DFT results

barium hexafluorostannate (001) surface (space group Fm3̄m), slab thickness = 13.6 Å by TASK → ionization potential (IP) 9.21 eV
Pb₂FeNbO₆ (space group Fm3̄m) by DFT-r2SCAN → E_form -1.98 eV/atom
Au₅Ag (101̄0) surface (space group P6̄2m), slab thickness = 17.2 Å by DFT-HSE06 → computed VBM–CBM gap 0.00 eV
Ti2Co, (001) film, about 10 Å thick ({100} on the underlying cubic axes), with V for the outermost Ti by HSE12s → net magnetic moment μ 0.85 Bohr magnetons per atom